DFT results

According to DFT-PBEsol, ZnO [F-43m] has a m_e* of 0.12 m_0. As measured, ZnO (wurtzite, P63mc) has an electron mass of 0.27 m_e.
At the DFT-PBEsol level, AlBPSb [#156] shows a m_e* of 0.27 m_0.
At the DFT-PBEsol level, Ca2ZnN2 [#139] (-0.8% (001) biaxial strain) shows a m_e* of 1.22 m_0.
At the DFT-PBEsol level, w-boron nitride (+1.5% [11-20]/[0001] shear strain) shows a m_e* of 0.41 m_0.
At the DFT-PBE level, cubic perovskite CsCdF3 [Pm-3m] shows a m_e* of 0.41 m_0.
According to DFT-PBE, CdZn3O4 [P-43m] (on the lattice of MgZn3O4) has a m_e* of 0.08 m_0.
At the mBJ level, BaMg2Sb2 [P-3m1] shows a m_e* of 0.37 m_0.
According to PBEsol+D3, GaAlN2 [#156] (-1% (11-20) biaxial strain) has a m_e* of 0.24 m_0.
At the DFT-PBE level, AlBN2 [#115] (+3% [001]/[100] shear strain) shows a m_e* of 0.41 m_0.
At the WC level, HfNiGe [#216] (-1.2% (001) biaxial strain) (remark: doubtful) shows a m_e* of 0.63 m_0.
According to GFN1-xTB (tight binding), zinc-blende boron phosphide (under 5 GPa) has a m_e* of 0.51 m_0. Experiment gives BP (zincblende, F-43m) at ambient pressure an electron mass of 0.67 m_e (300 K).
According to DFT-PBE, scheelite-type SrMoO4 [I41/a] has a m_e* of 2.25 m_0.
At the DFT (r2SCAN) level, NaNCO [R3m] shows a m_e* of 0.63 m_0.
At the DFT-PBEsol level, gallium phosphide (GaP) (under 0.5 GPa) shows a m_e* of 0.30 m_0. Measurements on GaP (F-43m) find an electron mass of 0.25 m_e (n-type, cyclotron mass, B along [100], pulsed-field cyclotron resonance).
According to DFT-PBEsol, CuPt-ordered GaAlAs2 has a m_e* of 0.06 m_0.
According to GLLB-SC, CaAlSiH [P3m1] (-3% biaxial strain in the (0001) plane) has a m_e* of 0.34 m_0.
At the rSCAN level, InAl2As2Sb [#119] shows a m_e* of 0.11 m_0.
At the RPBE level, Al2AsSb [#115] (under 3 GPa) shows a m_e* of 0.18 m_0.
According to DFT-PBEsol, KNa3I4 [#221] has a m_e* of 0.28 m_0.
According to DFT-PBEsol, NaCl-type barium telluride (-1% (001) biaxial strain) (remark: doubtful) has a m_e* of 0.33 m_0.
At the DFT-PBEsol level, sphalerite (zinc sulphide) (+1.6% (001) biaxial strain) shows a m_e* of 0.17 m_0. Measurements on unstrained ZnS (zincblende, F-43m) find an electron mass of 0.34 m_e (average mass at zone centre).
At the mBJ level, indium phosphide (InP) (uniaxial strain ε = +1.2% along [111]) shows a m_e* of 0.12 m_0. Experimentally, unstrained InP (F-43m) has an electron mass of 0.077 m_e (conductivity).
According to DFT-PBEsol, cubic KTO (under 5 GPa) has a m_e* of 0.38 m_0. Experimentally, KTaO3 (perovskite, Pm-3m) at ambient pressure has an electron mass of 0.8 m_e (density-of-states, Seebeck coefficient).
At the DFT (LDA) level, ScYN2 [R3m] shows a m_e* of 0.88 m_0.